First-principles data

| Crystal | System | Theory | Remark | Ga 2p ΔBE (initial state, defective minus perfect crystal, 2-atom average at 2.2 Å from the defect center) [eV] | Initial-state Ga 2p core-level shift ΔE_B with respect to the perfect crystal for the atom at 2.4 Å from the defect centre [eV] | Initial-state Ga 2p core-level shift ΔE_B with respect to the perfect crystal for the atom at 2.6 Å from the defect centre [eV] | Ga 2p ΔBE (initial state, defective minus perfect crystal, 2-atom average at 2.7 Å from the defect center) [eV] |
|---|---|---|---|---|---|---|---|
| monoclinic Ga2O3 | complex formed by a hydrogen interstitial and the oxygen self-interstitial (H_i–O_i), charge -1 | DFT-r2SCAN | such values missed their lab check, which had only other elements | -0.85 | -0.28 | 0.04 | -0.06 |